Calculated properties

hexagonal Ca₃IrAl₃Si₂ in P6̄2m by DFT-r2SCAN → volume per atom 19.8 Å^3/atom